Computed values

Q: What does HSE06 hybrid DFT give for an O atom (bonded to 3 Al at 1.82 to 2.15 Å; 4.8 Å from the defect's centre; 6.5 Å into the amorphous Al2O3 from the interface) at an O vacancy (charge 0; 3.8 Å into the amorphous Al2O3 from the interface) in a stack of Al2O3-covered Si(001) (remark: one small model of the interface; includes a wider rearrangement of the stack)?
A: The ground-state O partial charge from intrinsic atomic orbitals is -0.86 e.

Q: What does HSE06 hybrid DFT give for an O atom (bonded to 2 Ge at 1.77 to 1.80 Å with an angle of 134°; 3.5 Å from the defect's centre; 0.3 Å into the Ge from the interface) at a Ge dangling bond (backed by three Ge) (charge -1; 2.0 Å into the Ge from the interface) in a stack of atomistic model 2 of GeO2 on the (001) surface of germanium (remark: one small model of the interface)?
A: The ground-state O partial charge from intrinsic atomic orbitals is -0.81 e.